We ran ωB97M-V/SMD//B3LYP-D4 on Si–O bond breaking by HF2⁻ in aqueous solution for Si(CF3)(OH)2–OSiH3, a cluster model of a low-k dielectric film or silane monolayer (3 additional explicit H₂O, etchant at 1 mol L⁻¹, associative reaction path) (remark: this method missed its lab check; in ωB97M-V/SMD it lies below a neighboring minimum, so is no barrier from that side; the vibrations don't confirm a saddle) and found that its ΔG of TS2 vs. separated reactants (H transfer, 25 °C) is 4.8 kJ mol⁻¹.
When a lattice P atom given an initial recoil energy in InP (space group F-43m) (one simulation of a primary knock-on atom with 4 bonds to indium, 0 K cell of 144 atoms, launched with 9.09 eV roughly 3° off [111] and 68° from head-on toward a bonded neighbor, launch line passing 2.2 Å from the indium atom 4.4 Å ahead) is calculated with r2SCAN molecular dynamics, the kinetic energy of the primary knock-on atom at 437.81 fs is 0.21 eV.
We ran DFT-PBEsol on amorphous-phase Ta60C15N25 (melt-and-quench method) (remark: a learned potential made the glass) and found that its electronic density of states at the Fermi energy is 0.41 states/(eV atom).
We ran r2SCAN ΔSCF on r2SCAN+rVV10 geometries on an F atom (in C5H2F5O2; bonded to C, and to Al of the surface) of reacted hexafluoroacetylacetone (enol) (split into C5H2F5O2 (on Al and N) and F (on Al)) on pristine AlN (10-10) facet (at a coverage of 1.08/nm²) (remark: not checked against measurements; other products may be lower) and found that its ΔE_B(F 1s) vs. F bonded to C in gas-phase Hhfac, mean of 3 alike atoms is -1.43 eV, its initial-state part of the F 1s shift (relative to F bonded to C in gaseous Hhfac, a mean over 3 such atoms) is 0.49 eV and its final-state (screening) part of the F 1s shift (relative to F bonded to C in gaseous Hhfac, a mean over 3 such atoms) is -1.92 eV.
We ran DD-PBE0 on F substituting for O at the (100) twin boundary in monoclinic HfO2 (charge +1, one solute atom per 1.10 nm²) (remark: not checked against measurements; no finite-size charge correction) and found that its energy of the solute at its most stable segregation site minus that on a substitutional site in bulk HfO2 is -0.02 eV.
We ran r2SCAN ΔSCF on r2SCAN+rVV10 geometries on a surface Ga atom (bonded to 4 O; 4.7 Å below the adsorbate-free surface's top heavy atom) beside the adsorbed product of the step O-Sn(OMe)3* + H2O → O-Sn(OH)(OMe)2* + MeOH (earlier: Sn(OMe)4 monomer binds at O-H and loses OMe as MeOH) on OH-terminated amorphous InGaZnO4 (6.9 OH nm⁻²) (at a coverage of 0.86/nm²) (remark: its lab check passed, but had no case like this; one small patch, and a learned potential made the glass; the surface is metastable, as it has a lower form; its calibration, in a metal, may not carry over; the product may have lower forms) and found that its BE(Ga 2p3/2) relative to E_vac of the surface prior to adsorption (single-line experimental calibration) is 1121.66 eV.
We ran HSE06 ΔSCF on r2SCAN geometries on an O atom (neighbours Ga at 1.83 Å (which has 4 O), Ga at 1.86 Å (4 O), Ga at 1.92 Å (5 O)) in amorphous In-Ga-Zn-O (In:Ga:Zn = 2:3:1) (pristine, quenched model 8) (remark: not checked against measurements; a learned potential made the glass) and found that its ΔBE(O 1s) relative to the O mean in the defect-free film is 0.42 eV.
We ran RPBE//rev-vdW-DF2 on AlI* dissociation to Al* + I* on P-precovered (7.9 nm⁻²) Al/Rh-terminated RhAl(110) (in-plane cell area 1.01 nm²) (remark: the layer has a lower arrangement that the search missed; the surface itself rearranges; counts from the reactant's rearranged layer; the search may have missed a lower arrangement of the layer) and found that its transition-state energy relative to the gas-phase reactant is -0.17 eV and its transition-state destabilization relative to the clean surface, both energies referenced to the gas (positive = less stable) is 1.82 eV.